According to GGA-PBE, monoclinic Na4SiGeSO5 in Cm (remark: doubtful) has a direction-averaged hole mass m_h (harmonic mean) of 4.257 m₀.

At the vdW-DF-cx level, trigonal Hf2TiSi3C6 in P31m shows a direction-averaged hole mass m_h (harmonic mean) of 0.870 m₀.

At the r²SCAN level, a sheet of alpha-PtO2 in P-3m1 (3 layers) shows a direction-averaged hole mass m_h (harmonic mean) of 2.052 m₀.

According to GGA-PBE, a two-dimensional crystal of ordered In0.5Ga0.5Se0.625S0.375 (remark: doubtful) has a direction-averaged hole mass m_h (harmonic mean) of 2.892 m₀.

According to GGA-PBEsol, monoclinic ordered Cd0.2Mg0.4Zn0.4Te in Pm has a direction-averaged hole mass m_h (harmonic mean) of 0.300 m₀ and an energy of mixing ΔE_mix (reference states: CdZn4Te5 and CdMg4Te5, both in space group Cm) of 11.41 meV atom⁻¹.

According to PBE+U, tetragonal ordered Mg0.5Cd0.25Zn0.25O in P4/mmm (remark: doubtful: the gap is so narrow that the bands may be inverted) has a direction-averaged hole mass m_h (harmonic mean) of 0.684 m₀.

At the r2SCAN+rVV10 level, a two-dimensional crystal of B2CSe shows a direction-averaged hole mass m_h (harmonic mean) of 0.235 m₀.

At the r2SCAN+D4 level, rhombohedral ordered InTe0.5Se0.5 in R3m shows a direction-averaged hole mass m_h (harmonic mean) of 0.212 m₀.

At the optB88-vdW level, a two-dimensional crystal of monoclinic HfSSe in P2/m (3-layer slab) shows a direction-averaged hole mass m_h (harmonic mean) of 0.195 m₀.

According to GGA-PBE, monoclinic Ga5AlSbP5 in Cm (remark: doubtful: the gap is so narrow that the bands may be inverted) has a direction-averaged hole mass m_h (harmonic mean) of 0.178 m₀.

According to GFN1-xTB (tight binding), tetragonal HfGeSi4N8 in I-4 (remark: doubtful) has a direction-averaged hole mass m_h (harmonic mean) of 6.497 m₀.

At the GGA-PBE level, monoclinic ordered AlAs0.4P0.2Sb0.4 in C2 shows a direction-averaged hole mass m_h (harmonic mean) of 0.250 m₀ and an energy of mixing ΔE_mix (reference states: Al5As3Sb2 and Al5P3Sb2, both in space group C2) of 0.776 meV atom⁻¹.

At the r2SCAN+rVV10 level, a two-dimensional crystal of In3Ga3Se4Te2 shows a direction-averaged hole mass m_h (harmonic mean) of 0.286 m₀.

According to r²SCAN, hexagonal CsNiCl3 (cesium nickel chloride) in P6_3/mmc (remark: doubtful) has a direction-averaged hole mass m_h (harmonic mean) of 1.625 m₀.

At the revPBE+D3(BJ) level, monoclinic NaGaSiGeO6 in C2 (remark: doubtful) shows a direction-averaged hole mass m_h (harmonic mean) of 3.777 m₀.

At the LDA level, tetragonal Zn2CdF2Br4 in I4/mmm shows a direction-averaged hole mass m_h (harmonic mean) of 0.820 m₀.

According to GGA-PBEsol, monoclinic ordered Ge1.5Sn0.5SiN4 in Pm (remark: doubtful) has a direction-averaged hole mass m_h (harmonic mean) of 1.775 m₀.

According to GGA-PBE, cubic ordered Zn0.5Cd0.5In2O4 in F-43m (remark: doubtful) has a direction-averaged hole mass m_h (harmonic mean) of 3.735 m₀.

At the GGA-PBEsol level, orthorhombic Na2CdSiO4 in Pmm2 (remark: doubtful) shows a direction-averaged hole mass m_h (harmonic mean) of 1.155 m₀.

According to PBE+D3(BJ), monoclinic ordered In0.5Al0.375Ga0.125S0.5Se0.5 in Pm has a direction-averaged hole mass m_h (harmonic mean) of 0.329 m₀ and an energy of mixing ΔE_mix (reference states: InGaSSe and InAlSSe, both in space group Pm) of -1.471 meV atom⁻¹.

According to GGA-PBEsol, orthorhombic PbZrSn2O8 in Cmm2 has a direction-averaged hole mass m_h (harmonic mean) of 1.651 m₀ and an energy of mixing ΔE_mix (reference states: PbSn3O8 and PbZr3O8, both in space group Cmmm) of 10.59 meV atom⁻¹.

At the vdW-DF-cx level, GeSb2Se4 in R3m (remark: doubtful: the gap is so narrow that the bands may be inverted) shows a direction-averaged hole mass m_h (harmonic mean) of 0.135 m₀.

According to LDA, a two-dimensional crystal of monoclinic AlSe (aluminum monoselenide) in C2/m (3-layer slab) has a direction-averaged hole mass m_h (harmonic mean) of 1.096 m₀.

According to GGA-PBEsol, monoclinic Te2TiO6 in P2_1/c has a direction-averaged hole mass m_h (harmonic mean) of 1.580 m₀.

At the LAK level, triclinic ordered Li3SbSe1.5S1.5 in P1 shows a direction-averaged hole mass m_h (harmonic mean) of 0.993 m₀.

At the LDA level, monoclinic Na3BSe2S in Cc shows a direction-averaged hole mass m_h (harmonic mean) of 1.513 m₀ and an energy of mixing ΔE_mix (reference states: Na3BS3 and Na3BSe3, both in space group C2/c) of 2.306 meV atom⁻¹.

At the vdW-DF-C09 level, LuVAs2Cl2 in Pm (remark: doubtful) shows a direction-averaged hole mass m_h (harmonic mean) of 1.488 m₀.

According to r²SCAN, monoclinic In6Se5S in Cm has a direction-averaged hole mass m_h (harmonic mean) of 0.240 m₀.

At the GGA-PBEsol level, orthorhombic ordered Cd0.25Zn0.75O in Amm2 (remark: doubtful: the gap is so narrow that the bands may be inverted) shows a direction-averaged hole mass m_h (harmonic mean) of 0.199 m₀.

At the optB86b-vdW level, PbSn3O4 in Amm2 (remark: doubtful: the gap is so narrow that the bands may be inverted) shows a direction-averaged hole mass m_h (harmonic mean) of 1.683 m₀.

According to r2SCAN+D3(BJ), a sheet of WSeTe in P63mc (2 layers) (remark: doubtful) has a direction-averaged hole mass m_h (harmonic mean) of 0.522 m₀.

According to optB88-vdW, monoclinic ordered BiSbS1.5Te1.5 in C2/m (remark: doubtful: the gap is so narrow that the bands may be inverted) has a direction-averaged hole mass m_h (harmonic mean) of 0.151 m₀.